Simulation summary

Q: What does DFT (r2SCAN) give for Cr₄Ir₃Rh [I4/mmm]?
A: The density of states within about 0.4 eV of the Fermi energy is 0.970 states/eV per atom and the highest Gamma-point phonon wavenumber of the calculated cell is 236.6 cm-1.

Q: What does DFT (r2SCAN) give for LiPd₂Cu₉ [P3̄m1]?
A: The density of states within about 0.4 eV of the Fermi energy is 0.301 states/eV per atom, the Voigt–Reuss–Hill shear modulus is 49.88 GPa, the aggregate Young's modulus Y (VRH) is 134.2 GPa, the highest Gamma-point phonon wavenumber of the calculated cell is 406.6 cm-1, the enthalpy of mixing ΔH_mix from the Pm3̄m end members PdCu₃ and LiCu₃ is -8.702 meV atom⁻¹ and the polycrystalline Poisson's ratio ν (Hill average) is 0.346.

Task: estimate the revTPSS result for WC-type VN [P6̄m2].
Answer: density of states within about 0.4 eV of the Fermi energy 0.215 states/eV per atom

Task: estimate the HISS result for ZrCo₂Sn [I4/mmm].
Answer: density of states within about 0.4 eV of the Fermi energy 0.307 states/eV per atom, electron spin polarization in an energy window around EF -45.45 % and largest local magnetic moment (spin contribution) 1.618 Bohr magnetons

Task: estimate the DFT-PBEsol result for Ru₂CoPtNi₂Al₆ [I4mm].
Answer: density of states within about 0.4 eV of the Fermi energy 0.389 states/eV per atom, electron spin polarization in an energy window around EF -0.39 %, Voigt–Reuss–Hill shear modulus 98.93 GPa, aggregate Young's modulus Y (VRH) 253.4 GPa, highest Gamma-point phonon wavenumber of the calculated cell 375.5 cm-1 and largest local magnetic moment (spin contribution) 0.440 Bohr magnetons

Task: estimate the DFT-PBEsol result for VCu₃ [P4/mmm].
Answer: density of states within about 0.4 eV of the Fermi energy 0.690 states/eV per atom

Q: What does EV93 give for Zr2O [P-3m1]?
A: The density of states within about 0.4 eV of the Fermi energy is 0.360 states/eV per atom.

Q: What does LDA+SOC give for Ni6Au3Zn2Cu [C2/m]?
A: The density of states within about 0.4 eV of the Fermi energy is 1.179 states/eV per atom, the largest local magnetic moment (spin contribution) is 0.219 Bohr magnetons and the maximum on-site orbital magnetic moment (absolute value) is 0.011 Bohr magnetons.

Task: estimate the DFT (r2SCAN) result for CrIr₂Zn [Cmmm].
Answer: density of states within about 0.4 eV of the Fermi energy 0.682 states/eV per atom and highest Gamma-point phonon wavenumber of the calculated cell 298.5 cm-1

Task: estimate the SCAN result for TaW₃Si₈ [Pmmm].
Answer: density of states within about 0.4 eV of the Fermi energy 0.195 states/eV per atom

Task: estimate the DFT-PBEsol result for Sn₅Se₆ [C2/m].
Answer: density of states within about 0.4 eV of the Fermi energy 0.409 states/eV per atom, Voigt–Reuss–Hill shear modulus 20.06 GPa, aggregate Young's modulus Y (VRH) 52.27 GPa, polycrystalline Poisson's ratio ν (Hill average) 0.303, polycrystalline longitudinal sound velocity 3.435 km/s and speed of sound (shear waves, polycrystal) 1.827 km/s

Q: What does DFT (r2SCAN) give for Hf₂TiPt₉ [P3̄m1]?
A: The density of states within about 0.4 eV of the Fermi energy is 0.424 states/eV per atom.